DFT results

When a free-standing (111) film of 4 cation layers cut from polar orthorhombic (Pca21) HfO2 (polar axis c, bare) is calculated with r2SCAN+rVV10 (remark: not checked against measurements), the mean cation q_Bader (cation layer 1 from the +P face) is 2.63 e, the mean cation q_Bader (cation layer 2 from the +P face) is 2.66 e, the mean cation q_Bader (cation layer 3 from the +P face) is 2.67 e and the mean cation q_Bader (cation layer 4 from the +P face) is 2.64 e.

We ran r2SCAN+rVV10 on a free-standing (-111) film of 5 cation layers cut from monoclinic (P21/c) Hf0.5Zr0.5O2 (Hf and Zr in alternate planes, with 6 H2O taken up on each face per 44 Å² cell) (remark: not checked against measurements; some molecules are loosely bound and turn easily; sensitive to the arrangement of H) and found that its mean Bader charge of the cations in cation layer 1 from the higher-vacuum-level face is 2.67 e, its mean Bader charge of the cations in cation layer 2 from the higher-vacuum-level face is 2.66 e, its mean Bader charge of the cations in cation layer 3 from the higher-vacuum-level face is 2.67 e, its mean Bader charge of the cations in cation layer 4 from the higher-vacuum-level face is 2.66 e and its mean Bader charge of the cations in cation layer 5 from the higher-vacuum-level face is 2.67 e.

When an unsupported (100) nanosheet comprising 6 cationic layers of antipolar Pbca-ZrO2 (hkl in the 10.1 × 5.3 × 5.1 Å cell setting, NH-for-O substitution at 1 per 27 Å² on each face) is calculated with r2SCAN+rVV10 (remark: not checked against measurements), the ⟨q_Bader⟩ of cations in cation layer 1 (surface layer = 1, average of both faces) is 2.57 e, the ⟨q_Bader⟩ of cations in cation layer 2 (surface layer = 1, average of both faces) is 2.67 e and the ⟨q_Bader⟩ of cations in cation layer 3 (surface layer = 1, average of both faces) is 2.68 e.